alpha-CaF₂, pair made of a calcium vacancy and a substitutional sodium impurity at the calcium site (V_Ca–Na_Ca)
functional: HSE06
remark: the host may rearrange around Na_Ca–v_Ca(0); the host may rearrange around v_Ca(0)
binding energy (positive if they attract) (between neutral defects): 0.99 eV

TmOI in #129, substitutional europium impurity at the thulium site (Eu_Tm), in the growth that favours it most
functional: r²SCAN+rVV10 with HSE06 band edges
formation energy with Fermi level at valence band top (charge 0): 0.69 eV
formation energy with Fermi level at valence band top (charge -1): 2.65 eV

Cs₃AsS₄ in #62, arsenic vacancy (V_As), in the growth that favours it most
functional: r²SCAN+rVV10 with HSE06 band edges
formation energy with Fermi level at valence band top (charge +3): -1.00 eV
formation energy with Fermi level at valence band top (charge +2): -1.20 eV
formation energy with Fermi level at valence band top (charge +1): -1.09 eV
formation energy with Fermi level at valence band top (charge 0): 1.48 eV
formation energy with Fermi level at valence band top (charge -1): 3.65 eV
formation energy with Fermi level at valence band top (charge -2): 7.34 eV

AlAs, migration of the molybdenum interstitial, zinc-blende, q = 0
functional: RPA+ on HSE06's orbitals
remark: At the highest saddle the closed shell isn't the lowest electronic state; If the spin changes on the way, to 4 unpaired electrons, the barrier in r2SCAN could be as low as 2.25 eV; If the spin changes on the way, to 4 unpaired electrons, the barrier in HSE06 could be as low as 2.22 eV; If the spin changes on the way, to 2 unpaired electrons, the barrier in r2SCAN in the smaller cell could be as low as 2.72 eV
migration barrier (in all three dimensions): 3.18 eV

D88 Zr₅Si₃(0001) surface, terminated by a half layer of Zr, with Zr₃Si₃ beneath
functional: r²SCAN
work function: 3.2 eV

Ba₂TiSnO₆ in #225, substitutional nitrogen impurity at the oxygen site (N_O)
functional: r²SCAN with HSE06 band edges
zero phonon line (electron capture at charge 0): 2.68 eV
relaxation energy (electron capture at charge 0): 1.04 eV
mean phonon energy (electron capture at charge 0): 55 meV
lower bound on the Huang Rhys factor (electron capture at charge 0): 18.8
classical barrier to nonradiative capture (electron capture at charge 0): 0.64 eV
emission peak if radiative (electron capture at charge 0): 1.63 eV

Cu2InAlTe4 in I-4, substitutional neodymium impurity at the indium site, at the allowed chemical potentials that minimize its formation energy
functional: r²SCAN+rVV10 with HSE06 band edges
formation energy with Fermi level in mid gap: 1.66 eV

Ti₃GaC₂ MAX phase(101̄0) surface, TiGa-terminated, with TiC beneath
functional: r²SCAN
work function: 4.0 eV

Na₂PdO₂ in #71, sodium antisite on the palladium site (Na_Pd), in the growth that favours it most
functional: r²SCAN with HSE06 band edges
formation energy with Fermi level at valence band top (charge 0): 0.45 eV
formation energy with Fermi level at valence band top (charge -1): 1.60 eV

IrSbP in #14, hydrogen interstitial (Hᵢ)
functional: r²SCAN with HSE06 band edges
zero phonon line (hole capture at charge -1): 0.90 eV
relaxation energy (hole capture at charge -1): 0.54 eV
mean phonon energy (hole capture at charge -1): 27 meV
lower bound on the Huang Rhys factor (hole capture at charge -1): 19.6
classical barrier to nonradiative capture (hole capture at charge -1): 0.06 eV

La₇Pt₃(0001) surface in #186, La-terminated, with 3 La beneath and, on the other side, terminated by 3 Pt, with 3 La beneath
functional: r²SCAN
mean surface energy: 0.90 J/m²
mean tensile surface stress averaged over directions: -0.2 N/m

CsCl-type ZrZn(110) surface, ZrZn-terminated, with ZrZn beneath
functional: r²SCAN
tensile surface stress averaged over directions: 2.1 N/m